Within RPBE ΔSCF on r2SCAN+rVV10 geometries, an S atom (bonded to 2 C, and to W of the surface) of intact adsorbed thiophene on bare W(110) (coverage 0.88 per nm²) (remark: not checked against measurements; at best metastable, as a reacted form is lower) is found to have a core-level S 2p3/2 binding-energy shift (relative to S bonded to 2 C in gaseous thiophene, after adding the adsorbate-free surface's work function) of -1.80 eV. Within PBEsol ΔSCF on r2SCAN+rVV10 geometries, an S atom (in O2S; bonded to 2 O, and to Si of the surface) of reacted SO2 (inserted into a surface Si-Si bond) on dimerized Si(100) (2×1) with a monolayer of Cl, one on each dimer atom (adsorbate coverage of 0.85 per nm²) (remark: not checked against measurements; other products may be lower; less sure, as electrons probably drifted into a level that the hole pulls down) is found to have a shift in S 2p3/2 core ionisation energy relative to sulfur attached to 2 O in SO₂ gas of -3.81 eV. Within PBEsol ΔSCF on r2SCAN+rVV10 geometries, an S atom (in SH; bonded to H, and to Al of the surface) of reacted H2S (split into SH (on Al) and H (on O)) on bare amorphous Al2O3 (coverage 0.90 per nm²) (remark: not checked against measurements; one small patch, and a learned potential made the glass; other products may be lower) is found to have a shift in S 2p3/2 core ionisation energy relative to sulfur attached to 2 H in H₂S gas of -2.50 eV. Within PBEsol ΔSCF on r2SCAN+rVV10 geometries, an S atom (bonded to 4 F, and to Ir of the surface) of intact adsorbed SF4 on clean Ir(111) surface (adsorbate coverage of 0.98 per nm²) (remark: not checked against measurements; at best metastable, as a reacted form is lower) is found to have a ΔBE(S 2p3/2) vs. S bonded to 4 F in gas-phase SF₄, after adding the work function Φ of the adsorbate-free surface of -3.31 eV. Within PBEsol ΔSCF on r2SCAN+rVV10 geometries, an S atom (in Br2HHfS; bonded to H and Hf; accepting an H bond from O) of the adsorbed product of the step O-HfBr3* + H2S → O-HfBr2(SH)* + HBr (earlier: HfBr4 binds at O-H and loses Br as HBr) on α-cristobalite SiO₂(101) slab with single (Q3) silanols at a coverage of 4.9 nm⁻² (adsorbate coverage of 0.61 per nm²) (remark: not checked against measurements; the product may have lower forms) is found to have a shift in S 2p3/2 core ionisation energy relative to sulfur attached to 2 H in H₂S gas of -2.26 eV. An S atom (in F3S; bonded to 3 F, and to Ru of the surface) of reacted SF4 (split into F3S (on Ru) and F (on Ru)) on Ru(0001) surface with a 1/4 ML p(2×2) oxygen adlayer in hcp hollow sites (adsorbate coverage of 0.99 per nm²) was studied in RPBE ΔSCF on r2SCAN+rVV10 geometries (remark: not checked against measurements; other products may be lower), where its ΔBE(S 2p3/2) vs. S bonded to 4 F in gas-phase SF₄, after adding the work function Φ of the adsorbate-free surface equals -4.99 eV. An S atom (bonded to 2 H, and to Mo of the surface) of intact adsorbed H2S on Mo(110), with half a layer of O in threefold hollows (2×1) (coverage 0.89 per nm²) was studied in RPBE ΔSCF on r2SCAN+rVV10 geometries (remark: not checked against measurements; at best metastable, as a reacted form is lower), where its ΔBE(S 2p3/2) vs. S bonded to 2 H in gas-phase H₂S, after adding the work function Φ of the adsorbate-free surface equals -1.20 eV. Within PBEsol ΔSCF on r2SCAN+rVV10 geometries, an S atom (in C2H5S; bonded to C, and to La of the surface; accepting 4 H bonds from O) of reacted EtSH (split into C2H5S (on La) and H (on O)) on La₂O₃(0001) (hexagonal, hydroxylated, 10.0 OH/nm²) (adsorbate coverage of 0.83 per nm²) (remark: not checked against measurements; one of several forms of this termination; the surface is metastable, as it has a lower form; other products may be lower; a little less sure, as it converged slowly) is found to have a ΔBE(S 2p3/2) vs. S bonded to H and C in EtSH(g) of -4.20 eV. Within HSE06 ΔSCF on r2SCAN+rVV10 geometries, an S atom (bonded to 2 H, and to Hf of the surface; donating an H bond to O) of intact adsorbed H2S on hydroxylated monoclinic HfO₂(-111) surface (2.3 terminal OH/nm², 2.3 bridging OH/nm²) (adsorbate coverage of 0.76 per nm²) (remark: not checked against measurements) is found to have a shift in S 2p3/2 core ionisation energy relative to sulfur attached to 2 H in H₂S gas of -1.74 eV. An S atom (in F3S; bonded to 3 F, and to Ru of the surface) of reacted SF6 (split into F3S (on Ru), 2 × F (on Al and Ru) and F (on Al)) on bare, unpassivated (110) RuAl (adsorbate coverage of 1.00 per nm²) was studied in RPBE ΔSCF on r2SCAN+rVV10 geometries (remark: not checked against measurements; other products may be lower), where its ΔBE(S 2p3/2) vs. S bonded to 6 F in gas-phase SF₆, after adding the work function Φ of the adsorbate-free surface equals -8.09 eV. An S atom (bonded to H and C, and to Cu of the surface) of intact adsorbed BuSH on clean Cu(111) surface (adsorbate coverage of 1.14 per nm²) was studied in PBEsol ΔSCF on r2SCAN+rVV10 geometries (remark: not checked against measurements), where its core-level S 2p3/2 binding-energy shift (relative to S bonded to H and C in gaseous BuSH, after adding the adsorbate-free surface's work function) equals -0.60 eV. Within RPBE ΔSCF on r2SCAN+rVV10 geometries, an S atom (bonded to H and C, and to 2 Rh of the surface) of intact adsorbed EtSH on clean Rh(111) surface (adsorbate coverage of 1.01 per nm²) (remark: not checked against measurements; at best metastable, as a reacted form is lower) is found to have a core-level S 2p3/2 binding-energy shift (relative to S bonded to H and C in gaseous EtSH, after adding the adsorbate-free surface's work function) of -0.16 eV. An S atom (bonded to C, and to Al and Ni of the surface) of intact adsorbed COS on bare, unpassivated (110) NiAl (adsorbate coverage of 1.08 per nm²) was studied in PBEsol ΔSCF on r2SCAN+rVV10 geometries (remark: not checked against measurements; at best metastable, as a reacted form is lower), where its ΔEB(S 2p3/2) relative to C-bonded S in COS gas with the surface's pre-adsorption work function added equals -3.82 eV. Within RPBE ΔSCF on r2SCAN+rVV10 geometries, an S atom (in C2H5S; bonded to C, and to 3 Co of the surface) of reacted EtSH (split into C2H5S (on Co) and H (on Co)) on clean Co(0001) surface (adsorbate coverage of 1.19 per nm²) (remark: not checked against measurements; other products may be lower) is found to have a core-level S 2p3/2 binding-energy shift (relative to S bonded to H and C in gaseous EtSH, after adding the adsorbate-free surface's work function) of -2.13 eV. An S atom (in SH; bonded to H, and to Si of the surface) of reacted H2S (split into SH (on Si) and H (on Ge)) on bare Si₀.₅Ge₀.₅(100) slab with surface dimers buckled in a p(2 × 2) pattern (adsorbate coverage of 0.82 per nm²) was studied in r2SCAN ΔSCF on r2SCAN+rVV10 geometries (remark: not checked against measurements; one random arrangement of the alloy; other products may be lower), where its shift in S 2p3/2 core ionisation energy relative to sulfur attached to 2 H in H₂S gas equals -3.00 eV, its initial-state S 2p3/2 chemical shift referenced to S bonded to 2 H atoms in the free H₂S molecule equals 0.08 eV and its final-state component ΔE_final of the S 2p3/2 shift from S bonded to 2 H in H₂S gas equals -3.08 eV. An S atom (in F2S; bonded to 2 F, and to Ta of the surface) of reacted SF6 (split into F2S (on Ta) and 4 × F (on Ta)) on clean c-TaN(100) with a distorted structure (adsorbate coverage of 0.65 per nm²) was studied in r2SCAN ΔSCF on r2SCAN+rVV10 geometries (remark: not checked against measurements; the thin slab distorts; the surface is metastable, as it has a lower form; the slab is probably too thin, so it may be 0.4 eV off; other products may be lower), where its ΔBE(S 2p3/2) vs. S bonded to 6 F in gas-phase SF₆, after adding the work function Φ of the adsorbate-free surface equals -11.36 eV, its initial-state component of the S 2p3/2 XPS chemical shift with respect to S coordinated by 6 F in gaseous SF₆, after addition of the adsorbate-free substrate's work function equals -6.99 eV and its core-hole relaxation component of the sulfur 2p3/2 binding energy shift relative to S bonded to 6 F in an isolated SF₆ molecule, vacuum-aligned by adding the work function of the adsorbate-free slab equals -4.37 eV. Within RPBE ΔSCF on r2SCAN+rVV10 geometries, an S atom (bonded to 2 Si and Ni of the surface) of adsorbed atomic S on bare Pnma-NiSi(010) (shortest cell edge along b) (adsorbate coverage of 0.89 per nm²) (remark: not checked against measurements; the thin slab distorts; the surface is metastable, as it has a lower form; a bond of the surface opens) is found to have a ΔBE(S 2p3/2) vs. S bonded to 2 H in gas-phase H₂S, after adding the work function Φ of the adsorbate-free surface of -3.85 eV.